First-principles data

HfB (100) (Cmcm), 10.5 Å film; HSE06; vacuum work function 3.74 eV
SrCuMnSe3 (Cmcm), neutral Mn vacancy, 36-atom cell; r2SCAN; average outward displacement of the defect's nearest neighbors 0.165 Å; max. displacement of host atoms 0.289 Å
PdCuSn (I4/mmm), neutral Cu-on-Sn antisite, 30-atom cell; r2SCAN; density of states within about 0.4 eV of the Fermi energy 0.386 states/eV per atom
In6AlAs4Sb3 (Cm); PBEsol+D3(BJ); theoretical HOMO-LUMO gap 0.000 eV
Al4TaTi (010) (Cmcm), 12.2 Å film; r2SCAN; avg. NN distance rNN 2.714 Å; separation of the film's two opposite outermost atomic planes 10.36 Å; smallest interatomic separation 2.664 Å
MoHf2O6 (P-1); PBEsol; theoretical largest energy gap near the Fermi level 1.535 eV; theoretical HOMO-LUMO gap 0.000 eV
BiY4P3S4 (I-42m); r2SCAN; ρ 5.215 g cm⁻³; avg. NN distance rNN 2.752 Å; lattice constant a 5.417 Å; c lattice constant 17.05 Å; mean Bi–neighbor distance (4 nearest neighbors) 2.709 Å; mean P–neighbor distance (4 nearest neighbors) 2.709 Å
Zn3CaF8 (Cm), neutral Zn-site vacancy (site 1 of 3), 36-atom cell; LDA; maximum spin magnetic moment on a single atom 0.000 Bohr magnetons
Bi2Rh3S2 (I213), neutral S-on-Rh antisite defect, 28-atom cell, from the pure elements; PET-OMat-S (machine-learned potential); E_form 1.84 eV
Mg2HgZn2Se5 (Cm), neutral O interstitial, 30-atom cell, from the pure elements; r2SCAN; E_form -0.49 eV
W3Si4 (I4/mmm); AM05; density of states within about 0.4 eV of the Fermi energy 0.207 states/eV per atom
Cu2Sc3 (110) (P4/mmm), 9.1 Å film; HSE06; vacuum work function 3.39 eV
SiSSe (C2/m), substitutional As on the S site, 25% As; HISS; theoretical largest energy gap near the Fermi level 2.006 eV; theoretical HOMO-LUMO gap 2.006 eV; net magnetic moment of the simulation cell (spin only) 1 Bohr magnetons; maximum spin magnetic moment on a single atom 0.407 Bohr magnetons
TaScBa2O6 (P4/mmm), neutral O-site vacancy (next to 2 Ta), 40-atom cell, from the pure elements; HSE06 (remark: doubtful: it includes the strain energy of another functional's geometry); E_form 6.50 eV
CrAsTe (001) (P213), 9.4 Å film; PBEsol; maximum spin magnetic moment on a single atom 2.941 Bohr magnetons
BaCo3NiO8 (R-3m), Cu substituting for Ni, 1 in 4; r2SCAN; lattice constant a 5.609 Å; c lattice constant 18.73 Å; average distance from the dopant site to its 6 nearest neighbors 1.963 Å; lattice volume change on a per-atom basis 0.918 %